DFT results

formula; system; theory; remark; ΔE_ads before reaction (negative if bound) [eV]; overall reaction energy for the lowest-energy surface structure found, separated reactants to separated products [eV]
α-Al2O3(0001) slab with a fluorinated surface holding 15.3 F per nm²; ligand transfer F* + BCl3 → Cl* + BFCl2, which hands Cl to a top Al atom (originally bonded to 3 O and 3 F), 1.37 nm² cell; rev-vdW-DF2//r2SCAN+rVV10; not checked against measurements; -0.26; 0.55